LDA gives an ultrathin sheet of MnSSe (P2/m, monoclinic) (layer count 2) a total magnetic moment per atom of 0.9 μ_B/atom.
PBEsol gives the (11-20) facet of cobalt germanide (Co$_3$Ge$_2$) (P-6m2, hexagonal) (5.8 Å thick film) a total magnetic moment per atom of 0.5 μ_B/atom.
rev-vdW-DF2 predicts that MnFeSe2 (P-4m2) has a total magnetic moment per atom of 0.7 μ_B/atom.
PBE predicts that the (110) facet of Co-Ni-Al compound CoNi$_4$Al$_5$ (P4/m, tetragonal) (4.6 Å thick film) has a total magnetic moment per atom of 0.0 μ_B/atom.
WC predicts that a (001) surface slab of magnesium oxide (MgO) (about 8 Å thick, with nickel in place of the outermost magnesium) has a total magnetic moment per atom of 0.4 μ_B/atom.
optB88-vdW predicts that the CsCl-type RhFe (110) surface (4.3 Å thick film) has a total magnetic moment per atom of 2.1 μ_B/atom.
LDA gives the (11-20) facet of Fe-Ni compound FeNi (R-3m, rhombohedral) (5.0 Å thick film) a total magnetic moment per atom of 1.8 μ_B/atom.
WC gives a (110) surface slab of Co-Pt compound CoPt (about 11 Å thick, with silicon in place of the outermost platinum) a total magnetic moment per atom of 0.8 μ_B/atom.